Task: estimate the HSE06-D3(BJ)//r2SCAN+rVV10 result for an inhibitor layer of trimethoxy(propyl)silane (bound by Si(nPr)(OMe)3 + H* → SiC5H13O2* + CH4O) on amorphous SiO2 with 4.1×10¹⁴ OH/cm² (1.45 nm² supercell) (remark: r2SCAN+rVV10 missed its lab check on layers' densities and losses; one patch of a glass that a learned potential made; the slab has a lower form; this layer may not form).
Answer: saturation density of molecules, until sites are exhausted or further molecules bind over 0.6 eV more weakly than the first 2.1 molecules per nm²

Q: What does DFT (r2SCAN) give for a Zn atom (neighbours O at 1.93, 1.97 and 1.98 Å; nearest metal Ga at 2.93 Å; 1.94 Å from the defect) at an O vacancy (charge +1; the missing O was bonded to 1 In and 2 Zn; nearest metals Zn at 1.9 Å, Zn at 2.0 Å, In at 2.7 Å, Ga at 3.6 Å and Zn at 3.6 Å) in a-InGaZnO4 (cooling rate 270 K/ps) (remark: not checked against measurements; a learned potential made the glass; the isotropic part lacks core polarization; this form is never the stable one in HSE06)?
A: The isotropic ⁶⁷Zn hyperfine coupling constant is 254 MHz, the ⁶⁷Zn hyperfine principal value (smallest in magnitude) is 245 MHz, the intermediate-magnitude principal value of the ⁶⁷Zn hyperfine tensor is 247 MHz and the largest-magnitude principal value of the ⁶⁷Zn hyperfine tensor is 270 MHz.

Q: What does r2SCAN+rVV10 give for a free-standing (201) slab of antipolar orthorhombic (Pbca) HfO2 with 5 cation layers (10.0 x 5.2 x 5.0 Å reference cell for hkl, uncovered surfaces) (remark: not checked against measurements)?
A: The parent-crystal ΔE vs. bulk monoclinic (P21/c) is 24.0 meV per cation.

Task: estimate the r2SCAN+rVV10 result for (2,4-dimethylpentadienyl)(ethylcyclopentadienyl)ruthenium adsorbed on a full inhibitor layer of pyridine (bound by pyridine → pyridine*; 2.5 per nm²), less one molecule per cell, on bare Ru(0001) (1.57 nm² cell).
Answer: shortest distance from the molecule's C to the surface's Ru 2.35 Å, height of the precursor Ru atom above the topmost heavy atom of the undisturbed layer 2.0 Å and adsorbate net charge from Bader analysis -0.14 e

Task: estimate the rev-vdW-DF2//r2SCAN+rVV10 result for the reaction AsH2* + H* → AsH* + H2(g) (elimination from an adsorbed fragment; the group's H leaves with the other site's H) at two bonded surface atoms (Si-AsH2 and Si-H) on Si(110) (rest of the surface covered with H) (1.25 nm² supercell) (remark: not checked against measurements; a spin crossing wasn't calculated; its electronic state is in doubt).
Answer: energy barrier 1.90 eV and effective barrier with desorption included (largest climb from any state to a later one along the reaction path) 2.01 eV

Task: estimate the RPBE//rev-vdW-DF2 result for the reaction Al(CH3)2* → Al(CH3)* + CH3* on Mo(321) (remark: this method puts whole depositions too far uphill).
Answer: reaction energy with each species adsorbed separately -0.58 eV